{"formula": "KSbBr₄", "sg": "Pnna, no. 52", "case": "gap: HSE06, wavelength: 589, thickness: 500", "xc": "r2SCAN with spin-orbit coupling, by independent particles and with the shift to HSE06's gap", "variation of the optical absorption onset with polarisation (SOC included) [eV]": 0.00, "α at 589 nm with spin–orbit interaction [per μm]": 0.00, "ion-clamped dielectric constant (independent-particle approximation, SOC included)": 4.36, "Abbe number with SOC": 10.5}
{"formula": "half-Heusler LiZnSb", "case": "gap: HSE06, wavelength: 2000, thickness: 500", "xc": "r2SCAN with spin-orbit coupling, by independent particles and with the shift to HSE06's gap", "variation of the optical absorption onset with polarisation (SOC included) [eV]": 0.00, "α at 2000 nm with spin–orbit interaction [per μm]": 0.00, "upper limit of solar power conversion efficiency (PCE) for a 500 nm film with SOC included [%]": 15.4, "ion-clamped dielectric constant (independent-particle approximation, SOC included)": 13.30}
{"formula": "GaAl₂AsSe₃", "sg": "Cm, no. 8", "case": "gap: HSE06, wavelength: 589, thickness: 500", "xc": "r2SCAN with spin-orbit coupling, by independent particles and with the shift to HSE06's gap", "variation of the optical absorption onset with polarisation (SOC included) [eV]": 1.08, "upper limit of solar power conversion efficiency (PCE) for a 500 nm film with SOC included [%]": 13.4, "ion-clamped dielectric constant (independent-particle approximation, SOC included)": 6.60}
{"formula": "AlWO₄", "sg": "C2/m, no. 12", "case": "gap: HSE06, wavelength: 589, thickness: 500", "xc": "r2SCAN with spin-orbit coupling, by independent particles and with the shift to HSE06's gap", "variation of the optical absorption onset with polarisation (SOC included) [eV]": 1.43, "α at 589 nm with spin–orbit interaction [per μm]": 0.00, "upper limit of solar power conversion efficiency (PCE) for a 500 nm film with SOC included [%]": 11.8, "ion-clamped dielectric constant (independent-particle approximation, SOC included)": 5.36}